First-principles data

1. Pt2In3Sn (R3m), Ag substituting for In (site 1 of 3), 16.7% Ag: PBE DOS within ~0.4 eV of E<sub>F</sub> 0.378 states/eV per atom
2. PbAl<sub>2</sub>GeI<sub>2</sub>, Sn atom occupying a Ge lattice site (Sn<sub>Ge</sub>) in a sheet, site fraction 1/4: LDA (remark: doubtful: it includes the strain energy of another functional's geometry) substitution energy 0.1 eV
3. Al<sub>6</sub>As<sub>4</sub>SbP (C222): PBEsol (remark: doubtful) ε<sub>s</sub> 12
4. (010) VNbO<sub>5</sub> surface (Cm), 3.7-Å-thick slab: PBE (remark: doubtful: it includes the strain energy of another functional's geometry) surface formation energy 0.4 J/m^2
5. FeOCl (Pmmn), sheet, 3 layers: LDA+U (remark: not the ground state) net magnetization 1.7 μB per atom
6. (110) chalcopyrite copper gallium sulfide surface, 5.6-Å-thick slab: PBEsol calculated minimum direct band gap 1.232 eV; vs experiment: bulk CuGaS2 (chalcopyrite, I-42d): band gap = 2.43 eV (300 K)
7. Hg<sub>2</sub>SeTe (R3m), neutral Se vacancy defect (Vac<sub>Se</sub>), supercell size: 28 atoms: PBE+D3 calculated energy gap between occupied and unoccupied states 0.000 eV
8. (11-20) Al<sub>2</sub>MgN<sub>2</sub> surface (R-3m), 4.5-Å-thick slab: HSE06 IP 4.1 eV
9. (100) hafnium oxide surface (P4<sub>2</sub>/nmc), 7.2-Å-thick slab: r²SCAN (remark: doubtful: it includes the strain energy of another functional's geometry) surface formation energy 1.3 J/m^2
10. Ga<sub>6</sub>PAs<sub>5</sub> (P3m1), Be atom occupying a Ga lattice site (Be<sub>Ga</sub>) (site 4 of 6), site fraction 1/18: PBE (remark: doubtful) calculated max. energy gap near E<sub>F</sub> 0.496 eV
11. (0001) Ni<sub>2</sub>Co surface (P-3m1), 6.0-Å-thick slab: PBEsol DOS within ~0.2 eV of E<sub>F</sub> 1.393 states/eV per atom, spin polarization near the Fermi level -77.84 %, maximum site-projected spin moment 1.787 μB
12. Na4H3F (P4/mmm), (110) surface, 7.1 Å film: PBEsol calculated minimum direct band gap 3.520 eV
13. HZO (Pmmn): LAK calculated VBM–CBM gap 4.9 eV
14. Pt3Ag2 (C2/m), (001) surface, 4.5 Å film: EAM (force field) surface formation energy 1.5 J/m^2
15. (001) rutile germanium dioxide surface, 4.3-Å-thick slab: HSE06@PBE IP 8.3 eV
16. (001) NaCl-type tin arsenide surface, 8.6-Å-thick slab: WC (remark: doubtful) surface formation energy 0.6 J/m^2
17. (001) rhodium dioxide surface (P4<sub>2</sub>/mnm), 6.2-Å-thick slab: PBEsol (remark: doubtful: the gap is so narrow that the bands may be crossed or inverted) calculated VBM–CBM gap 0.1 eV
18. (100) FeTeS surface (Pmn2<sub>1</sub>), 5.4-Å-thick slab: revTPSS (remark: doubtful: it includes the strain energy of another functional's geometry) surface formation energy 1.2 J/m^2
19. potassium tetrafluoroaluminate (I-4m2): PBE unit-cell edge length a 7.315 Å, cell parameter along the c axis 3.764 Å
20. (110) Ru<sub>2</sub>TaTi surface (P4/mmm), 8.7-Å-thick slab: PBEsol average nearest-neighbor distance 2.606 Å, film thickness measured between the outermost atomic centers 6.686 Å, shortest interatomic distance 2.534 Å
21. cubic calcium titanate (Pm-3m): PET-OMat-S (machine-learned potential) bulk modulus 173 GPa; vs experiment: CaTiO3 (perovskite, Pnma): bulk modulus = 177 GPa (adiabatic)
22. titanium disulfide, P atom occupying a S lattice site (P<sub>S</sub>) in a sheet, site fraction 1/24: PBE workfunction 6.2 eV
23. Ga<sub>2</sub>TeSe (R3m), sheet, 2-layer slab: LDA (remark: doubtful) IP 5.1 eV
24. SiSn (Ama2), neutral Sn vacancy defect (Vac<sub>Sn</sub>) (next to 2 Si and 2 Sn), supercell size: 48 atoms: r²SCAN DOS within ~0.4 eV of E<sub>F</sub> 0.358 states/eV per atom